Ge3Si [P3m1], -1.5% biaxial strain in the (0001) plane by GFN1-xTB (tight binding) -> strain energy per atom 5.336 meV atom⁻¹, avg. in-plane stress (+ = tension) -2.459 GPa
1T'-TaTe2 [C2/m], -4.5% uniaxial strain along [100], other dimensions held by DFT (LDA) -> DOS near EF (about ±0.2 eV) 0.348 states/eV per atom
Ti2TaZrSi4 [Pmmm, no. 47] by DFT-PBE -> DOS near EF (about ±0.2 eV) 0.596 states/eV per atom
Sn3Sr2BaO9 [P4/mmm, no. 123], +1.5% biaxial strain parallel to (001) by DFT-PBEsol -> lattice strain Δd/d0 of the (001) planes -0.787 %
TiW2NbO8 [Cmmm, no. 65] by PET-OMat-S (machine-learned potential) (remark: doubtful: it relaxed to a cell whose proportions differ from the given one's by over 8%) -> volume per atom 12.0 Å³ per atom
α-CaF2, -3% biaxial strain parallel to (001) by DFT-PBEsol -> low-frequency dielectric constant 7.0 [measured: unstrained CaF2 (fluorite, Fm-3m): static permittivity = 6.81]
NaInO [P4/mmm, no. 123], -2.4% biaxial strain parallel to (001) by DFT-PBEsol -> DOS near EF (about ±0.2 eV) 0.215 states/eV per atom, Fermi-surface average of vF 5.803 10⁵ m/s, strain energy per atom 6.509 meV atom⁻¹, avg. in-plane stress (+ = tension) -2.729 GPa
BaSrHf2O6 [R3m] by GW (G0W0@PBE) -> theoretical E_gap 5.21 eV
MoAsF [R3m, no. 160] by rVV10 (remark: doubtful) -> harmonic mean of the directional hole effective masses 1.994 m0
Pt2Si3 [P63/mmc, no. 194], +2% strain applied along the [1-100] axis by optB88-vdW -> DOS near EF (about ±0.2 eV) 0.308 states/eV per atom
GeSi2N4 [R3m, no. 160], +1.2% strain applied along the [1-100] axis by CHGNet 0.3.0 (machine-learned potential) -> volume per atom 9.2 Å³ per atom
TaMoW2N4 [P3m1, no. 156], -1.2% strain applied along the [1-100] axis by DFT-PBEsol -> a 2.824 Å, unit cell dimension c 11.56 Å, density ρ 14.46 g cm⁻³, average nearest-neighbor distance ⟨dNN⟩ 2.152 Å, shortest center-to-vertex distance in the Ta coordination polyhedron 2.224 Å, longest Ta–neighbour distance in the first coordination sphere 2.259 Å